Simulation summary

## gas-phase dissociative electron attachment e⁻ + AlMe(PH3) → Al(PH3)⁻ + CH3
B2GP-PLYP-D3(BJ)//ωB97X-D3(BJ) results
remark: not checked against measurements
thermochemical threshold energy at 0 K: 2.43 eV

## oxidative attack of HO2⁻ on the Si–Si bond of the Si(SiH3)2F–SiH3 cluster model of Si in water, 3 additional explicit water molecules, 1 M etchant, stepwise oxidation
ωB97M-V/SMD//B3LYP-D4 results
remark: this method missed its lab check
Gibbs energy of the reactant complex relative to the separated reactants (25 °C): 19.0 kJ/mol
Gibbs energy of the first intermediate relative to the separated reactants (adduct, 25 °C): 13.9 kJ/mol
Gibbs energy of the second transition state relative to the separated reactants (Si-O forms and Si-O breaks, 25 °C): 18.9 kJ/mol
Gibbs energy of the second intermediate relative to the separated reactants (with the bond whole, 25 °C): 9.5 kJ/mol
Gibbs energy of the third transition state relative to the separated reactants (Si-O forms and Si-O breaks, 25 °C): 16.0 kJ/mol
Gibbs energy of the third intermediate relative to the separated reactants (adduct, 25 °C): -32.4 kJ/mol

## β-Si3N4 (P63/m, hexagonal), tin atom occupying a silicon lattice site (Sn_{Si}), net spin moment: 0 μB for charge 0, 1 μB for charge -1
HISS results
remark: one charge is never the lowest (negative U); such values missed their lab check
vertical photoionization energy (electron release from charge -1): 2.48 eV
vertical emission energy if radiative (hole capture at charge -1): 4.14 eV

## P42/nmc HfO2 containing 6.25 cation% La, compensating O vacancies on 1.56% and further uncompensated O vacancies on 1.56% of the O sites, cell and ions relaxed to zero stress, single Hf30La2O62 SQS cell
r2SCAN+rVV10 results
remark: the tetragonal cell is distorted, and is tetragonal only on average
mean Born effective charge of La: 4.27 e
mean Born effective charge of Hf: 5.17 e
mean Born effective charge of O: -2.64 e

## reaction BCl(AsH3)(g) + e⁻ → B(AsH3)⁺(g) + Cl(g) + 2e⁻
PBE0-D3(BJ)//ωB97X-D3(BJ) results
remark: not checked against measurements; the neutral has a lower form
thermochemical threshold energy at 0 K: 11.80 eV

## amorphous indium gallium zinc oxide with an atomic ratio of In:Ga:Zn = 3:1:1, O atom (bonded to 2 In and 2 Ga at 1.84 to 2.51 Å), non-defective cell, melt-quench realization 4
r2SCAN results
remark: such values missed their lab check; a learned potential made the glass
quadrupole coupling C_Q of ¹⁷O: 3.13 MHz
field-gradient asymmetry η: 0.85

## clean Si(001)-(2×1) under −3.0% biaxial strain, reaction S (adatom) + Si (top layer) → S (top layer) + Si (adatom) (an adatom's exchange into the top layer), cell cross-section 2.22 nm² parallel to the surface
r2SCAN+rVV10 results
remark: not checked against measurements
reaction energy: 0.76 eV
reaction energy (to the product, at the best site found): 0.44 eV

## cubic Ta (Im-3m, cubic), (100) equi-biaxial tensile straining with free Poisson relaxation perpendicular to the plane
r2SCAN results
distance between the Ta-Ta neighbours that the load stretches most (at 14% biaxial strain): 3.765 Å
distance between the Ta-Ta neighbours that the load stretches most (at 15% biaxial strain): 3.798 Å
distance between the Ta-Ta neighbours that the load stretches most (at 15.2% biaxial strain): 3.807 Å
distance between the Ta-Ta neighbours that the load stretches most (at 15.5% biaxial strain): 3.815 Å
distance between the Ta-Ta neighbours that the load stretches most (at 15.8% biaxial strain): 3.823 Å
distance between the Ta-Ta neighbours that the load stretches most (at 16% biaxial strain): 3.831 Å